Calculated properties

Calculations on MoSi2 thermal ALD with an AB sequence of Mo(N(CH3)2)4 and Si2H6 on Si-terminated tetragonal MoSi2(112) (doses: 10 Pa for 2 s then 100 Pa for 10 s, with 5 s purges) with a mean-field microkinetic model on optB88-vdW//rev-vdW-DF2 (worse than guessing on published processes) (remark: this model missed its lab check; growth from the precursor alone may be false; the model has no sink for the precursor's carbon, so any that stays limits growth; saturation is unsure, as dense layers rebuild the surface; unlimited, CVD-like growth from an endless supply of gas, off the film's composition, with solid Mo2C favoured) yield a net Mo growth per cycle (400 °C) of 6000 atoms/nm².